Simulation summary

## Al3Zr (space group Pm-3m), interstitial Zr
PBEsol results
remark: not checked against measurements
E$_f$,eff (300 °C, stoichiometric composition): 3.54 eV